| Crystal | Symmetry | System | Theory | Remark | Result | measured |
|---|---|---|---|---|---|---|
| hexagonal In3Pd | P6_3/mmc | - | PBE | doubtful | electronic density of states near the Fermi level (within about 0.2 eV) 0.456 states/eV per atom | - |
| tetragonal CuKMnN2 | P-4m2 | - | PBEsol | - | crystal density 4.091 g/cm^3; ⟨dNN⟩ 2.130 Å; lattice constant a 3.534 Å; c 6.031 Å; Mn-site bond length averaged over the 4 nearest neighbours 1.966 Å | - |
| tetragonal Mg2PdZn | P4/mmm | - | revPBE | - | lowest zone-centre optic mode frequency (negative when imaginary) 101.1 cm-1 | - |
| tetragonal Hf2O8ScTa | I-4 | - | PBEsol | doubtful | orientationally averaged effective hole mass (harmonic average) 1.639 mₑ | - |
| cubic O6Sr2TaTi | Fm-3m | - | MACE-MPA-0 (machine-learned potential) | - | mean atomic volume 12.9 Å^3/atom | - |
| rhombohedral AsF6K | - | +1.5% uniaxial strain along [11-20] | PBE | - | lowest zone-centre optic mode frequency (negative when imaginary) 28.65 cm-1; average high-frequency dielectric constant 1.944; directionally averaged long-wavelength refractive index 1.394 | - |
| trigonal Cu2Ni6PdSn3 | P-3m1 | -4.5% biaxial strain in the (0001) plane | PBEsol | - | mean atomic volume 12.5 Å^3/atom | - |
| Mg2Pb | Fm-3m | - | r²SCAN | - | arithmetic mean of the Voigt and Reuss shear moduli 29.82 GPa; E_VRH 71.93 GPa; C11 75.11 GPa; C12 23.62 GPa; C44 32.90 GPa; ν (Hill average) 0.206 | shear modulus = 28.3 GPa, Young's modulus = 68.2 GPa, C11 = 71.7 GPa, C12 = 22.1 GPa, C44 = 30.9 GPa, Poisson's ratio = 0.21 |
| hexagonal Al6CoRh | P-6m2 | - | PET-OMat-S (machine-learned potential) | - | arithmetic mean of the Voigt and Reuss shear moduli 50.25 GPa; E_VRH 133.3 GPa; C11 209.5 GPa; C12 139.4 GPa; C13 50.44 GPa; C33 253.7 GPa | - |
| CdI2-type HfS2 | - | - | LDA | - | mean atomic volume 20.7 Å^3/atom | - |
| cubic perovskite CaCsF3 | Pm-3m | - | HSE06 | - | calculated smallest direct gap 9.321 eV | - |
| monoclinic ordered Cd0.75Zn0.25Se | Pm | +1.6% uniaxial strain along [100] | LDA | - | mean atomic volume 26.2 Å^3/atom | - |
| trigonal ordered ReS1.5Se0.5 | P3m1 | - | PBE+D3(BJ) | - | E_form -0.31 eV/atom | - |
| tetragonal O2Ti | P4_2/mnm | on the lattice of SnO2 | HSEsol | - | calculated bandgap energy 2.82 eV | unstrained O2Ti (phase not stated): band gap = 3.05 eV (above 800 K) |
| normal spinel Ga2MgO4 | - | +4.5% biaxial strain in the (001) plane | PET-MAD-S 1.6+D3(BJ) (machine-learned potential) | - | energy relative to the unstrained structure 22.61 meV per atom; ⟨σ∥⟩ (tension positive) 7.820 GPa | - |
| AlBN2 | R3m | -2% biaxial strain in the (0001) plane | PBEsol | - | calculated bandgap energy 2.81 eV | - |
| YGaAl2N4 | C2/m | -1% uniaxial strain along [100] | LAK | doubtful: it relaxed to a cell whose proportions differ from the given one's by over 8% | mean atomic volume 10.8 Å^3/atom | - |
| orthorhombic Al4Pd | Ccce | - | PET-OMat-S (machine-learned potential) | - | lowest zone-centre optic mode frequency (negative when imaginary) -72.61 cm-1 | - |
| monoclinic BiSbSe2Te | C2/m | -3% uniaxial strain along [001] | PBE+D3(BJ) | - | lattice constant a 19.62 Å; b 4.208 Å; c 7.018 Å; crystal density 7.133 g/cm^3; ⟨dNN⟩ 2.877 Å; minimum first-shell distance around Te 3.159 Å | - |
| monoclinic HgSeTe7Zn7 | Pm | +2% uniaxial strain along [001] | r²SCAN | - | maximum first-shell bond length around tellurium 2.797 Å; mean transverse normal strain -0.456 % | - |
| P2S6Sn | - | free-standing 2D crystal | PBE | - | electron affinity (EA) 4.98 eV | - |
| trigonal Ag3Bi2S6Sb | P-3m1 | at 6 GPa | HSEsol | - | calculated bandgap energy 0.52 eV | - |
| Ge5SiN8 | R-3m | +0.75% biaxial strain in the (11-20) plane | PBE | doubtful | average electron effective mass 0.21 mₑ | - |
| Sc2In2GaN5 | R3m | - | PBE | - | calculated smallest direct gap 1.490 eV | - |